First-principles data

Formula, Symmetry, Functional, Specific heat at constant volume at 298 K [J g⁻¹ K⁻¹]
Be2Sn2As3P, C2, DFT (r2SCAN), 0.335